Rb3Na(CO3)2 in P-3m1 was studied in r2SCAN, where its r2SCAN gap without SOC equals 3.97 eV.